Calculated properties

SrLaPt2As2 (P-3m1), (11-20) surface, 4.3 Å film
functional: DFT (PBEsol)
electron work function: 3.6 eV

SnAs (tin monoarsenide), film with its surfaces parallel to the (100) planes, thickness ≈ 8 Å, Ga substituted for the outermost Sn
functional: r2SCAN meta-GGA
electron work function: 4.7 eV

(0 0 1)-oriented monoclinic NiZr2Ge2 surface (C2/m, No. 12), d_slab = 8.5 Å
functional: r2SCAN meta-GGA
electron work function: 3.7 eV

(1 1 0)-oriented tetragonal CoRh surface (I41/amd, No. 141), d_slab = 9.0 Å
functional: HSE06 hybrid DFT
electron work function: 4.4 eV

Mo2N3 (Cm), (010) surface, 4.3 Å film
functional: optB88-vdW
electron work function: 4.1 eV

(11-20)-oriented hexagonal Zr4C2TeSe surface (P-6m2, No. 187), d_slab = 6.9 Å
functional: DFT (PBEsol)
electron work function: 3.7 eV

(0 0 1)-oriented orthorhombic Ir2Si surface (Pnma, No. 62), d_slab = 11.5 Å
functional: r2SCAN meta-GGA
electron work function: 5.0 eV

(0 0 1)-oriented cubic InCo4S8 surface (F-43m, No. 216), d_slab = 4.8 Å
functional: rMS-RPBEl
electron work function: 5.2 eV

(0 1 0)-oriented monoclinic CuTi4Si4 surface (C2/m, No. 12), d_slab = 7.2 Å
functional: r2SCAN meta-GGA
electron work function: 4.2 eV

(11-20)-oriented rhombohedral AlPdSrBa surface (R3m, No. 160), d_slab = 11.0 Å
functional: DFT (PBEsol)
electron work function: 2.8 eV

(1 1 0)-oriented cubic AlAgPdHf surface (F-43m, No. 216), d_slab = 9.1 Å
functional: rev-vdW-DF2
electron work function: 4.3 eV

(10-10)-oriented hexagonal Ga3RuY3Ge2 surface (P-62m, No. 189), d_slab = 17.9 Å
functional: DFT-LDA
electron work function: 3.4 eV